First-principles data

| formula | method | remark | adatom adsorption energy E_ads (gas-phase atom as zero, negative if bound) [eV] |
|---|---|---|---|
| In adatom on Cu(111) | r2SCAN+rVV10 | this method missed its lab check on metal adatoms | -2.927 |